Computed values

With r2SCAN, we obtain for Zn substituting for In in Mg4Pt2InAl (P-6m2) (1 in 4) (remark: doubtful) a density of states within about 0.4 eV of the Fermi level of 0.311 states/eV per atom.